DFT results

With r2SCAN meta-GGA, we obtain for a Cl dopant on a N site (Cl$_{\mathrm{N}}$) in indium nitride a Cl–In nearest-neighbour bond length for charge +2 of 2.59 angstrom and a chlorine displacement from the lattice site in the +2 charge state of 0.07 angstrom.

With DD-RSH-CAM, we obtain for interstitial Cl (Cl$_{\mathrm{i}}$) in 3R-indium monoselenide a Cl–In nearest-neighbour bond length for charge +1 of 2.48 angstrom and a Cl–In nearest-neighbour bond length for charge -1 of 2.80 angstrom.